Computed values

Compound; Symmetry; System; Method; Remark; Defect formation energy [eV]
K3P; P63/mmc; Vac_K^{0} defect (11-fold site), K-rich environment, 24 atoms per supercell; PET-OMat-S (machine-learned potential); -; 0.47
CN5Ti6; P-1; C_i^{0} defect, 24-atom supercell, elemental reference states; PET-MAD-S 1.6 (machine-learned potential); -; 5.58
Cr; Im-3m; H_i^{0} defect, 32-atom supercell, elemental reference states; optB86b-vdW; doubtful: it includes the strain energy of another functional's geometry; 0.67
GeSi; Cm; Vac_Ge^{0} defect (site 2 of 5), Si-rich environment, 30 atoms per supercell; MACE-MPA-0 (machine-learned potential); -; 1.95
BiSb3SeTe5; Cm; Sb_Te^{0} defect (site 2 of 5), 30-atom supercell, elemental reference states; PBE+D3; doubtful: it includes the strain energy of another functional's geometry; 0.58
Cd3S2Se; P3m1; Cd_i^{0} defect, 24-atom supercell, elemental reference states; SevenNet-0 (machine-learned potential); -; 1.25
SnGeSi4N8; Pm; neutral N vacancy (site 2 of 8), 28-atom cell, from the pure elements; PBE; -; 2.23
AlB2InP4; R3m; Vac_P^{0} defect (next to 1 Al and 3 B), 32-atom supercell, elemental reference states; LDA; doubtful: it includes the strain energy of another functional's geometry; 3.26
GaLuO3; Cm; Vac_Lu^{0} defect (6-fold site), 30-atom supercell, elemental reference states; SevenNet-l3i5 (machine-learned potential); -; 11.07
GaInP2; P3m1; P_In^{0} defect, 36-atom supercell, elemental reference states; WC; doubtful: it includes the strain energy of another functional's geometry; 1.78
InN4Sc3; I4/mmm; Vac_Sc^{0} defect (site 1 of 2), 32-atom supercell, elemental reference states; PBEsol; -; 9.26
N4Nb2TaTi; P3m1; Vac_N^{0} defect (next to 3 Nb and 3 Ta), 32-atom supercell, elemental reference states; MACE-MPA-0 (machine-learned potential); -; 3.32
BC2N; P2221; Vac_C^{0} defect (next to 2 C and 2 N), in-plane strain: -0.8% biaxial, plane: (010), cell size: 64 atoms, μi = μi(pure element); PBE; doubtful: it includes the strain energy of another functional's geometry; 4.61
Ga3O6Sc; Cm; Vac_Ga^{0} defect (site 1 of 3), 30-atom supercell, elemental reference states; SevenNet-l3i5+D3(BJ) (machine-learned potential); -; 8.37
fluorite CdF2; -; Vac_Cd^{0} defect, Cd-rich environment, 24 atoms per supercell; PBE+D3; -; 8.24
Ca2N2Zn; I4/mmm; Ca_i^{0} defect, 25-atom supercell, elemental reference states; SCAN; doubtful: it includes the strain energy of another functional's geometry; 2.80
PtTe; R-3m; Pt_i^{0} defect, Te-rich environment, 28 atoms per supercell; PET-OMat-S (machine-learned potential); -; 1.41
AlFeLa2O6; R-3; Vac_Al^{0} defect, 40-atom supercell, elemental reference states; PBEsol; doubtful; 5.73
α-OSn; P4/nmm; H_i^{0} defect, (001) biaxial strain ε = -0.75%, 32-atom cell, O-rich limit; SevenNet-l3i5 (machine-learned potential); doubtful: it includes the strain energy of another functional's geometry; 1.02
Al3As2Sb; Cm; Vac_As^{0} defect, 30-atom supercell, elemental reference states; LAK; doubtful: it includes the strain energy of another functional's geometry; 4.75
MoSi4W; Cmmm; Si_Mo^{0} defect, 48-atom supercell, elemental reference states; PET-OMat-S (machine-learned potential); -; 4.85
O8Ti3Zr; Pm; Ti_i^{0} defect, 24-atom supercell, elemental reference states; r2SCAN+rVV10; doubtful: it includes the strain energy of another functional's geometry; 0.26
Ag2BaSe4Sn; I222; Ag_Sn^{0} defect, 32-atom supercell, elemental reference states; SevenNet-l3i5 (machine-learned potential); -; 2.06
C6PbSi5; P3m1; Si_C^{0} defect (site 1 of 6), 36-atom supercell, elemental reference states; PBE; doubtful: it includes the strain energy of another functional's geometry; 3.23
AlAs2Ga2Sb; Imm2; Vac_Sb^{0} defect, 30-atom supercell, elemental reference states; SevenNet-l3i5 (machine-learned potential); -; 2.27
Ti5Ge3; P63/mcm; neutral Ti vacancy (8-fold site), 32-atom cell, Ti-rich; MS2; doubtful: it includes the strain energy of another functional's geometry; 2.42
In2GaSb3; P3m1; neutral In vacancy (site 2 of 2), 24-atom cell, from the pure elements; r2SCAN+D4; doubtful: it includes the strain energy of another functional's geometry; 2.74
NbP2; C2/m; Vac_P^{0} defect (4-fold site), P-rich environment, 36 atoms per supercell; PBE; doubtful: it includes the strain energy of another functional's geometry; 2.81
Al2AsP; R3m; Vac_Al^{0} defect (next to 1 As and 3 P), 52-atom supercell, elemental reference states; PBE; doubtful; 4.72
CGeSeZn; I212121; Se_C^{0} defect, 32-atom supercell, elemental reference states; PBEsol; -; -0.18
AlInMgO4; R3m; O_i^{0} defect, 28-atom supercell, elemental reference states; MACE-MPA-0 (machine-learned potential); -; 1.52
wurtzite AsGa; -; Li_i^{0} defect, Ga-rich environment, 36 atoms per supercell; PBE; doubtful: it includes the strain energy of another functional's geometry; 0.49